SiO₂(101) (α-cristobalite) terminated by 2.4 OH and 2.4 trimethylsilyloxy groups per nm², band of the bend of OH bonded to Si (mixed with the Si-O stretch of OH bonded to Si; motion of the slab's own bonds; one mode per cell) at the reacting site before the step O-H* + SiMe3(NMe2) → O-SiMe3* + HNMe2, supercell cross-section 1.6 nm² / r2SCAN+rVV10 (remark: such values missed their lab check in r2SCAN+rVV10; one of several forms of this termination; less sure, as it couples to atoms that were held) / harmonic frequency 861 1/cm